r2SCAN molecular dynamics predicts that the recoil ejection of Al(OH) from the surface of hydroxylated α-Al2O3(1-102), with 4.1 terminal OH and 4.1 bridging OH per nm² (kick along the outward normal to the group Al(OH) as a whole, which has 5 Al-O bonds to the surface and whose Al lies 2.26 Å below the highest atom, 1.22 nm² cell at 0 K, one trajectory after a recoil of 20.88 eV) has a magnetic moment summed over the atomic spheres of the Al(OH) at 53.32 fs of 0.30 Bohr magnetons, a magnetic moment summed over the atomic spheres of the Al(OH) at 65.32 fs of 0.28 Bohr magnetons, a magnetic moment summed over the atomic spheres of the Al(OH) at 80.32 fs of 0.22 Bohr magnetons and a magnetic moment summed over the atomic spheres of the Al(OH) at 95.32 fs of 0.16 Bohr magnetons.